{"formula": "GeSi₂Sn", "sg": "Pmm2", "case": "+1% uniaxial strain along [001]", "xc": "PET-OMAD-S (machine-learned potential)", "energy relative to the unstrained cell [meV/atom]": 0.418, "uniaxial stress, positive in tension [GPa]": 0.593}